monoclinic Sn₅Cu₆
functional: r²SCAN
elastic stiffness constant C44: 37.2 GPa
elastic stiffness constant C55: 44.8 GPa
elastic stiffness constant C66: 41.4 GPa
elastic stiffness constant C15: -8.4 GPa
elastic stiffness constant C25: 6.0 GPa
elastic stiffness constant C35: 2.1 GPa

tetragonal Zn₄Au₅Pd (P4/mmm)
functional: r²SCAN
mean Bader basin volume V_Bader of Pd: 15.6 Å3
mean Bader basin volume V_Bader of Au: 19.4 Å3
mean Bader basin volume V_Bader of Zn: 11.1 Å3

orthorhombic La₃SbS₆ (Cmc2₁)
functional: r2SCAN+rVV10
effective mass of electrons along the crystallographic b axis: 0.94 mₑ
a-axis electron effective mass: 1.2 mₑ
electron effective mass me* along the c direction: 2.2 mₑ

rhombohedral Al₃Ni₄Zr (R3̄m)
functional: r²SCAN
remark: metallic, and in good metals electrons carry most of the heat
bulk/shear modulus ratio: 2.32
longitudinal sound velocity vL: 6.20 km/s
sound velocity vT (shear mode): 3.24 km/s
Debye-averaged speed of sound: 3.63 km/s
ΘD: 457 K
glass limit of κ_lat: 1.3 W m⁻¹ K⁻¹

tetragonal ZnAuBa₄ (P4/mmm)
functional: r2SCAN+rVV10
plasma energy: 2.83 eV
RMS Fermi velocity: 3.74 ×10⁵ m/s
ρ0 × λ: 24.5 ×10⁻¹⁶ Ω m²
ħω_p,min: 1.91 eV
maximum plasma frequency: 3.20 eV
ρ0λ along the best axis: 19.6 ×10⁻¹⁶ Ω m²

BaSr3Pt (Cmc21)
functional: r2SCAN+rVV10
bulk elastic modulus: 15 GPa

Cs4CaSn3Cl12 (Im-3m)
functional: HSE
theoretical band gap in the presence of spin-orbit coupling: 2.07 eV

Hf4AlC3 (P63/mmc)
functional: r²SCAN
400–700 nm absorption cross section per volume of a sphere in water in the small-particle limit: 15 μm²/μm³
700–1350 nm absorption cross section per volume of a sphere in water in the small-particle limit: 5.8 μm²/μm³

cubic Ca₁₆Si₁₇N₃₄ (F4̄3m)
functional: r²SCAN
electronic DOS at the Fermi energy: 0.22 per eV per atom

rhombohedral Bi₂GeS₄ (R3̄m)
functional: r2SCAN+rVV10
elastic stiffness constant C11: 103 GPa
elastic stiffness constant C12: 27.4 GPa
elastic stiffness constant C13: 21.5 GPa
elastic stiffness constant C33: 44.1 GPa
elastic stiffness constant C44: 20.4 GPa
elastic stiffness constant C14: 9.4 GPa

MnFeRh4Al2 (P4/mmm)
functional: r²SCAN
shortest Fe–Rh distance: 2.58 Å
shortest Rh–Al distance: 2.58 Å
shortest Mn–Rh distance: 2.61 Å

monoclinic SnBiF₇ (P2₁/c)
functional: r2SCAN shifted to the HSE06 gap+SOC
long-wavelength refractive index: 1.61
high-frequency dielectric constant: 2.59
index of refraction at 589 nm: 1.63
Δn (long-wavelength limit): 0.017
birefringence value (Δn) at λ = 589 nm: 0.020
Abbe no.: 36

cubic PdMgAs (F4̄3m)
functional: r²SCAN
absorptive part of the interband relative permittivity at 0.5 eV: 4.5
absorptive part of the interband relative permittivity at 0.75 eV: 15
absorptive part of the interband relative permittivity at 1 eV: 16
absorptive part of the interband relative permittivity at 1.25 eV: 8.0
absorptive part of the interband relative permittivity at 1.5 eV: 4.3
absorptive part of the interband relative permittivity at 2 eV: 1.6

triclinic Co₃NiF₈ (P1)
functional: r2SCAN+U
volume: 13.6 Å^3/atom

tetragonal AlAu₄ (I4/m)
functional: r²SCAN
electronic DOS at the Fermi energy: 0.25 per eV per atom

monoclinic Mn₁₁FeP₁₂O₄₈ (Pm)
functional: HSE
theoretical band-gap energy: 2.93 eV

monoclinic Fe₄YbBaO₇ (P2₁)
functional: r2SCAN+U
Yb spin moment magnitude (with SOC): 0.72 μ_B
net μ_spin (SOC): 0.09 μB per formula unit

monoclinic Ga₈Zn₂Mg (C2/m)
functional: r²SCAN
volume: 17.3 Å^3/atom

α-Cr₂K₂O₇
functional: HSE
theoretical band-gap energy: 4.26 eV

monoclinic ZnNi₆Zr₂ (C2/m)
functional: r²SCAN
400–700 nm absorption cross section per volume of a sphere in water in the small-particle limit: 14 μm²/μm³
700–1350 nm absorption cross section per volume of a sphere in water in the small-particle limit: 3.7 μm²/μm³

tetragonal AuBaF₄ (I4/mcm)
functional: r²SCAN
magnetic moment per atom: 0.00 μ_B/atom

La2NCl (R-3m)
functional: r²SCAN
chlorine 3p occupation number per atom: 5.3
occupied Cl 3p band center relative to the Fermi level: -7.05 eV

orthorhombic Fe₁₀V₂Y (Immm)
functional: r²SCAN
magnetic moment per atom: 1.52 μ_B/atom
experiment: Fe10V2Y (ThMn12 type, I4/mmm): saturation moment per atom 1.242 μB (4.2 K)

Yb2MgIrO6 (R-3)
functional: r²SCAN
heat of formation: -2.52 eV atom⁻¹